α-GeSe (Pnma, no. 62); r2SCAN, of the electrons alone, at long wavelengths; birefringence Δn 0.189; index of refraction 3.563 [observed: refractive index 4.25 (at 589 nm)]
NbOBr<sub>2</sub>F (Imm2, no. 44); r2SCAN+D4; volume 24.5 Å^3/atom